an O vacancy near the interface of amorphous Al2O3 on ZnO(11-20), 4.2 Å into the amorphous Al2O3 from interface 2, at a site bonded to 3 Al; HSE06 (remark: one site in one model; shallow levels aren't counted; a lower structure may be missing); equilibrium defect charge state across the full band gap of ZnO: 2 e